Simulation summary

## Hf$_{2}$ZrC$_{2}$N in #107
PET-MAD-S 1.6 (machine-learned potential) results
C$_{44}$: 143.7 GPa
polycrystalline Poisson's ratio ν (Hill average): 0.192
polycrystalline longitudinal elastic wave velocity v$_{l}$: 6.321 km s⁻¹
S-wave velocity of the polycrystalline material: 3.903 km s⁻¹
θ$_{D}$ from elastic constants: 553.6 K

## Pr$_{3}$ZnC in #221
SevenNet-l3i5 (machine-learned potential) results
lowest optical phonon frequency at Γ (imaginary shown as negative): 44.57 cm⁻¹